Computed values

Crystal & Space group & Case & Theory & Remark & Result & experiment \\
\hline
(11-20)-oriented ZnHgSSe surface & R3m & 8.1 Å slab & PBEsol & - & γ$_{surf}$ 0.3 J m-2 & - \\
rock-salt CsF & Fm-3m & - & HSE06@PBE & - & calculated electronic band gap 7.5 eV & band gap = 9.8 eV (single crystal, direct) \\
Zr2Au & I4/mmm & (100) surface, 5.0 Å film & PBE & - & average distance from each atom to its closest neighbor 2.899 angstrom; slab thickness between the outermost nuclei 3.331 angstrom; min. internuclear distance 2.882 angstrom & - \\
NaLi$_4$ReO$_6$ (sodium lithium rhenium oxide) & C2 & - & SevenNet-0 (machine-learned potential) & - & highest phonon frequency at q = 0 for the cell used in the calculation 762.3 1/cm; excess enthalpy over a mechanical mixture of C2/m Na$_5$ReO$_6$ and C2/m Li$_5$ReO$_6$ 13.11 meV atom⁻¹ & - \\
(110)-oriented L10 FePt surface & - & 11.4 Å slab & PBE & - & DOS within ~0.2 eV of E$_F$ 0.872 states/eV per atom; maximum spin magnetic moment on a single atom 3.016 μ_B & - \\
AgCuIn4 & I422 & Cd substituting for Ag, 1 in 4 & PBEsol & - & substitution energy 0.4 eV & - \\
SnPtSe$_4$ (tin platinum selenide) & P2/c & freestanding sheet, 1-layer-thick film & HSE06 & - & calculated minimum direct energy gap 2.057 eV & - \\
YSc$_5$N$_6$ (yttrium scandium nitride) & C2/m & - & PBE & - & frequency of the lowest Γ-point optical mode (negative values denote imaginary frequencies) 172.4 1/cm & - \\
Cr-Fe compound CrFe$_2$ & Fmmm & (001) slab, 17.8 Å slab & PBE & not the ground state & calculated electronic band gap 0.0 eV & - \\
(11-20)-oriented ferroelectric LiNbO$_3$ surface & R3c & 5.2 Å slab & PBE & - & γ$_{surf}$ 0.8 J m-2 & - \\
(010)-oriented ordered Hf$_{0.5}$Ti$_{0.5}$O$_2$ surface & Pc & 4.9 Å slab & LDA & - & ionisation energy 8.0 eV & - \\
In$_{10}$SbP$_3$As$_6$ & P1 & - & B3LYP & doubtful: it includes the strain energy of another functional's geometry & excess enthalpy over a mechanical mixture of C2 In$_5$P$_2$As$_3$ and C2 In$_5$Sb$_2$As$_3$ 7.651 meV atom⁻¹ & - \\
tetragonal BaTiO$_3$ & - & $\mathrm{V_{O}}^{0}$ defect (next to 1 Ti), 30-atom supercell & PBE & - & mean outward displacement of first-shell atoms from the defect site 0.420 angstrom; maximum atomic displacement in the host lattice 0.420 angstrom & - \\
(110)-oriented L10 CoNi surface & - & 6.9 Å slab & MEAM (force field) & - & γ$_{surf}$ 2.0 J m-2 & - \\
Zr$_2$TiSiO$_8$ & I-4m2 & $\mathrm{La_{Zr}}$ defect (site 1 of 2), substituted fraction x = 1/6 & PBE & doubtful & net spin magnetic moment per cell 0.456 μ_B; maximum spin magnetic moment on a single atom 0.044 μ_B & - \\
BiRuO$_3$ (bismuth ruthenium oxide) & R3c & $\mathrm{V_{O}}^{0}$ defect, 30-atom supercell & PBE & - & mean outward displacement of first-shell atoms from the defect site -0.118 angstrom; maximum atomic displacement in the host lattice 0.429 angstrom & - \\